When Hf2MoPt in #123 is calculated with DFT (PBEsol), the average volume per atom is 17.6 Å³/atom.
We ran r2SCAN meta-GGA on Hf4V2CN in P-3m1 and found that its density is 11.06 g/cm^3, its average distance from each atom to its closest neighbor is 2.423 angstrom, its lattice parameter along the a axis is 3.182 angstrom, its length of lattice vector c is 14.41 angstrom and its mean distance d_avg of the 3 nearest atoms from the Hf site is 2.270 angstrom.
We ran rigid-ion Morse (force field) on ZnGeO3 in #38 (under uniaxial strain of +2.4% in the [010] direction) and found that its E_strained − E_unstrained is 4.867 meV per atom and its longitudinal stress in uniaxial tension (+) or compression (−) is 4.673 GPa.
We ran r2SCAN meta-GGA on Mo2Nb2CN3 in #25 (in the Ta2Nb2CN3 lattice) and found that its average distance from each atom to its closest neighbor is 2.230 angstrom and its mean distance d_avg of the 6 nearest atoms from the Mo site is 2.229 angstrom.
When TaP in I41md is calculated with r2SCAN meta-GGA, the formation energy is -1.02 eV/atom.
We ran AM05 on KRbRuO2Cl4 in #119 (remark: doubtful) and found that its electron band mass is 8.55 mₑ.
We ran BEEF-vdW on YBC in #187 and found that its density of states N(E) averaged over approximately E_F ± 0.4 eV is 0.134 states/eV per atom.
We ran DFT (PBEsol) on GaAl3N4 in #12 (biaxially strained by -3% in the (001) plane) (remark: without LO-TO splitting) and found that its highest optical phonon frequency at Γ is 766 cm-1.
We ran MACE-MPA-0 (machine-learned potential) on Ta2Mo2CN3 in Pmm2 and found that its G_VRH is 151.3 GPa, its E_Hill is 401.2 GPa, its Poisson's ratio (Voigt–Reuss–Hill average) is 0.326, its polycrystalline longitudinal sound velocity is 7.016 km s⁻¹, its polycrystalline transverse sound velocity is 3.567 km s⁻¹ and its Debye temperature derived from elastic moduli is 541.6 K.
We ran rev-vdW-DF2 on LaTaSi in #129 (in the LaZrSi lattice) and found that its density of states N(E) averaged over approximately E_F ± 0.2 eV is 0.951 states/eV per atom.
We ran r2SCAN meta-GGA on ZrCoAs in F-43m (-2.4% biaxial strain in the (001) plane) and found that its theoretical energy gap is 1.34 eV.
When Mn2FePb in F-43m is calculated with HSE06 hybrid DFT (remark: not the ground state), the average volume per atom is 18.7 Å³/atom.